First-principles data

ZnLa2Ca (P4mm, tetragonal) | HSE | average DOS within approximately ±0.4 eV of the Fermi level 0.964 states/eV per atom
Rh3ZrB (Pm-3m, cubic), substitutional titanium impurity at the zirconium site, with 25% titanium | r²SCAN | a 4.094 Å | average bond length at the dopant site (12 nearest neighbors) 2.860 Å | relative change in volume per atom -1.196 %